{"formula": "CoAgAl₂", "sg": "#225", "case": "external pressure of 2.5 GPa", "xc": "SCAN", "electronic DOS in a window of about ±0.2 eV centered on the Fermi energy [states/eV per atom]": 0.562, "mean carrier speed at the Fermi energy [10⁵ m/s]": 5.296}
{"formula": "PdCoNiAuIn6", "sg": "Pm", "case": "-3% biaxial strain in the (001) plane", "xc": "DFT-LDA", "calculated band gap [eV]": 0.00}
{"formula": "V₂FePt₉", "sg": "#123", "xc": "PET-OMat-S (machine-learned potential)", "remark": "without LO-TO splitting", "highest phonon wavenumber at q = 0 (without LO–TO splitting) [1/cm]": 216}
{"formula": "magnesium zirconate", "sg": "#99", "xc": "MACE-MPA-0 (machine-learned potential)", "E_f [eV per atom]": -2.91}
{"formula": "PbMgLa₂O₅", "sg": "#71", "xc": "MACE-MPA-0 (machine-learned potential)", "lowest Γ-point phonon frequency excluding acoustic modes (imaginary reported as negative) [1/cm]": -138.7}
{"formula": "TaPd₂In", "sg": "#123", "xc": "vdW-DF-cx", "remark": "without LO-TO splitting", "highest phonon wavenumber at q = 0 (without LO–TO splitting) [1/cm]": 168}
{"formula": "tetracobalt nitride", "sg": "#221", "xc": "DFT (PBEsol)", "electronic DOS in a window of about ±0.2 eV centered on the Fermi energy [states/eV per atom]": 1.348, "spin polarization near EF [%]": -78.79, "modulus of rigidity (Hill average) [GPa]": 111.5, "Young's modulus E in the Hill approximation [GPa]": 291.6, "stiffness matrix element C11 [GPa]": 462.0, "stiffness matrix element C12 [GPa]": 148.4}
{"formula": "Ga₇N₂P₂As₃", "sg": "#160", "case": "strained +3.6% in shear between [0001] and [11̄00]", "xc": "SG4", "calculated band gap [eV]": 0.00}
{"formula": "InAl7As7Sb", "sg": "Cm", "xc": "DFT (PBEsol)", "remark": "doubtful", "electron effective mass m* [m_0]": 0.35}
{"formula": "LaSb2O4Cl", "sg": "P4/mmm", "xc": "SevenNet-l3i5 (machine-learned potential)", "remark": "without LO-TO splitting", "highest phonon wavenumber at q = 0 (without LO–TO splitting) [1/cm]": 505}
{"formula": "YMnC₂", "sg": "#63", "case": "AFM ↑↓↑↓", "xc": "DFT-LDA", "total magnetic moment per atom [μB per atom]": 0.00}
{"formula": "CoFCl", "sg": "#11", "case": "AFM ↑↓↑↓", "xc": "B3PW91", "largest on-site spin moment [Bohr magnetons]": 2.658, "energy relative to the state initialized with parallel spins [meV per Co atom]": -7.203}